1. hafnium (Hf) (space group #194), dissolved Fe: PBEsol on r2SCAN geometries (remark: the same calculation in r2SCAN missed its lab check) equilibrium E<sub>a</sub> for interstitial diffusion, from the ground-state site 0.49 eV
2. bare Mo(110), band of the Mo-F stretch of F bonded to Mo and W (mixed with the W-F stretch of F bonded to Mo and W; 2 modes per cell) at the reacting site after the step WF4* → WF3* + F* (earlier: WF6 dissociates at its bond to F, then the fragment gives F to the face), 1.1 nm² cell: PBEsol (remark: such values missed their lab check in r2SCAN+rVV10; the product may have lower forms) harmonic band position averaged over modes with intensities as weights 353 cm-1
3. electron-induced dipolar dissociation of gaseous Mn(CF3)(CO)4 into Mn(CO)4⁺ and CF3⁻: B2GP-PLYP-D3(BJ)//ωB97X-D3(BJ) (remark: not checked against measurements; a ground state's spin is unsure) thermochemical threshold E<sub>th</sub>(0 K) 9.00 eV
4. Re (space group P63/mmc), free-standing 0.46 nm diameter [0001] nanowire, 5 atoms per repeat: r2SCAN (remark: not checked against measurements; the relaxation wasn't fully converged; magnetic here, unlike the bulk, perhaps spuriously) energy per atom relative to the bulk crystal at 0 K 3.038 eV/atom, (E − E<sub>bulk</sub>)/A at 0 K (A the nominal surface area) 3.79 J/m²
5. antiparallel bilayer of CdI2-type PbBr2 in AbC CbA stacking, sites lettered from the bottom, anions in capitals: HSE06-D3(BJ) on r2SCAN+rVV10 geometries (remark: not checked against measurements; sensitive to the layer spacing, which this method didn't relax) ΔE vs. AbC AcB stacking 109.62 meV per unit cell
6. a single Ni adatom on two layers of pseudomorphic Ni on Ru(0001): transition-state theory on r2SCAN+rVV10 (remark: not checked against measurements; a lower route may have been missed; it's partly embedded in the top layer; the added element's arrangement is assumed; the prefactor is assumed, and may be tenfold off) per-path rate constant for adatom exchange with a surface atom at 25 °C 4.4e+10 s⁻¹, per-path rate constant for adatom exchange with a surface atom at 100 °C 1.5e+11 s⁻¹
7. wurtzite ZnS with 16.7% Mg on the cation sublattice, stress-free, one quasi-random Zn40Mg8S48 cell: r2SCAN+rVV10 Zn effective coordination number 4.0, average first-shell bond length of Zn 2.332 angstrom, Mg effective coordination number 4.0, average first-shell bond length of Mg 2.420 angstrom, S effective coordination number 4.0, average first-shell bond length of S 2.344 angstrom
8. bare W(110) substrate, ordered monolayer of the carboxylic acid C12H22O2 (R-COOH → RCOO* + ½ H2, R = undec-10-enyl), 3.54 molecules per nm², 1 per cell: BEEF-vdW on rev-vdW-DF2 geometries (remark: not checked against measurements; a carboxylate has bent over, and binds through its carbon too) ΔE<sub>rxn</sub> per molecule (vs uncoated surface + gas, negative if favourable) -2.36 eV